## delafossite CuFeO2 (space group R-3m)
r²SCAN0 results
calculated band-gap energy: 2.98 eV
experimental value: band gap = 1.5 eV (delafossite, indirect, approximate)

## V2O4(OH) (space group No. 12)
r²SCAN+U shifted to the HSE06 gap results
calculated onset energy in excess of the band gap Eg: 0.12 eV
direct-transition absorption coefficient α(589 nm): 9.7 per μm

## chalcopyrite zinc germanium arsenide, vanadium-for-Zn substitution
DFT-HSE06 results
(0/+1) defect level above the top of the valence band: 0.51 eV
(0/+1) defect level below the bottom of the conduction band: 0.52 eV

## SrAu2Si (space group No. 63)
DFT-r2SCAN results
electric field gradient Vzz at Au: -22.0 ×10²¹ V/m²
quadrupole asymmetry parameter for gold: 0.54

## Fr2YbAgF6 (space group No. 225)
DFT-r2SCAN results
number of electrons in occupied 2p states per F atom: 5.7
DOS-weighted average of E − E_VBM over occupied F 2p states: -3.40 eV

## Bi2Se3 (bismuth selenide) (space group No. 12), interstitial Se
DFT-HSE06 results
remark: further charges may be stable
(-2/0) defect level above the top of the valence band: 0.70 eV
(-2/0) defect level below the bottom of the conduction band: 0.15 eV

## GeBi2Te4/HfSe2 bilayer
r²SCAN+rVV10 with HSE06 band edges results
conduction band step from HfSe2 to GeBi2Te4: -0.102 eV

## La2Ir (space group No. 62)
DFT-r2SCAN results
electric field gradient Vzz at Ir: 42.2 ×10²¹ V/m²
quadrupole asymmetry parameter for iridium: 0.56
absolute value of the nuclear quadrupole coupling constant of iridium: 833 MHz
highest-frequency Ir NQR line: 438 MHz

## K2Ca6Si4O15 (space group No. 13), interstitial O, in the growth that favours it most
r²SCAN with HSE06 band edges results
E_f(q = +2, EF = E_VBM): 0.84 eV

## Ba5Re3O15Cl (space group No. 185), O vacancy, site 12d at 0.13 0.39 0.94
r²SCAN with HSE06 band edges results
remark: further charges may be stable
(+1/+2) defect level below the bottom of the conduction band: 1.67 eV
(0/+1) defect level below the bottom of the conduction band: 0.99 eV

## Tm(OH)2Cl (space group No. 11), at 300 K
r²SCAN+rVV10 results
% of heat-carrying phonon scattering from 4ph processes: 8
Wigner coherence term as a percentage of total κL: 3

## ordered MgTe0.5Se0.5 (space group No. 156), Mn-for-Mg substitution, site 1b at 1/3 2/3 0.46, in the growth that favours it most
r²SCAN+rVV10 with HSE06 band edges results
defect formation energy E^f for a mid-gap Fermi level: 0.10 eV

## Ba4Bi2O (space group No. 107), electrons as charge carriers
HSE06+SOC results
peak thermoelectric power factor per relaxation time at 600 K: 11 ×10¹⁰ W/(m K² s)
peak thermoelectric power factor per relaxation time at 900 K: 25 ×10¹⁰ W/(m K² s)

## HgGa2Po4 (space group No. 82)
r²SCAN+rVV10 results
electric field gradient Vzz at Hg: 0.38 ×10²¹ V/m²
quadrupole asymmetry parameter for mercury: 0.00
absolute value of the nuclear quadrupole coupling constant of mercury: 3.57 MHz
highest-frequency Hg NQR line: 1.78 MHz

## Cr3MnNi12 (space group No. 123)
r²SCAN+SOC results
orbital moment of Mn for c-axis magnetisation: 0.014 Bohr magnetons
Mn orbital moment for magnetization along the a axis: 0.014 Bohr magnetons

## SiGe (93.75% Ge)/InAlP (50% In) (substrate: Ge(110))
HSE06+SOC results
remark: this method failed a lab check: barrier for electrons
conduction band step from Si0.0625Ge0.9375 to In0.5Al0.5P: 0.205 eV

## titanium dioxide-II (space group No. 60), Nb-for-Ti substitution, in the growth that favours it most
r²SCAN with HSE06 band edges results
remark: further charges may be stable
defect formation energy E^f for a mid-gap Fermi level: -1.26 eV

## Sc5TiAu6 (space group No. 71)
r²SCAN+SOC results
orbital moment of Ti for c-axis magnetisation: -0.022 Bohr magnetons
Ti orbital moment for magnetization along the a axis: -0.017 Bohr magnetons

## LiLa(CO3)2 (space group No. 15), at 300 K
DFT-r2SCAN results
phononic part of the thermal conductivity for heat flow along the crystallographic a axis: 3.4 W/(m K)
lattice part of the thermal conductivity along c: 2.5 W/(m K)

## WMo2S6 (space group P3m1), electrons
r²SCAN+SOC results
remark: The undoped crystal's own electrons and holes change the coefficient by 10 μV/K or more up to 10¹⁸ per cm³ at 900 K, and the second set's often at heavier doping and lower temperature too. Those values hang on the gap, and on giving electrons and holes the same relaxation time. r2SCAN usually makes a gap too narrow. HSE06 gives these bands a gap of 1.45 eV
peak thermoelectric power factor per relaxation time at room temperature: 23 ×10¹⁰ W/(m K² s)
peak thermoelectric power factor per relaxation time at 600 K: 48 ×10¹⁰ W/(m K² s)
peak thermoelectric power factor per relaxation time at 900 K: 66 ×10¹⁰ W/(m K² s)

## Co3AuAl4 (space group P4/mmm)
DFT-r2SCAN results
electric field gradient Vzz at Au: 5.63 ×10²¹ V/m²
quadrupole asymmetry parameter for gold: 0.00
absolute value of the nuclear quadrupole coupling constant of gold: 74.4 MHz
highest-frequency Au NQR line: 37.2 MHz

## orthorhombic iron ditelluride
HSE06+SOC results
undoped thermopower at 600 K with ∇T along a: 408 μV K⁻¹
undoped thermopower at 900 K with ∇T along a: 224 μV K⁻¹
intrinsic Seebeck coefficient along the b axis at 600 K: 333 μV K⁻¹
intrinsic Seebeck coefficient along the b axis at 900 K: 280 μV K⁻¹
Seebeck tensor component Scc at 600 K without doping: 652 μV K⁻¹
Seebeck tensor component Scc at 900 K without doping: 482 μV K⁻¹

## tetradymite-type Sb2Te2Se (space group R-3m)
revTPSS results
cell parameter a: 4.188 Å
lattice parameter c: 30.455 Å
experimental value: a = 4.188, c = 29.937 Å (tetradymite type)

## CrRh4IrGa2 (space group No. 123), recoil-free γ-ray resonance absorption by iridium-193
DFT-r2SCAN results
quadrupole splitting (QS) at the Ir site: -1.70 mm/s
electric field gradient Vzz at Ir: -11.0 ×10²¹ V/m²
quadrupole asymmetry parameter for iridium: 0.00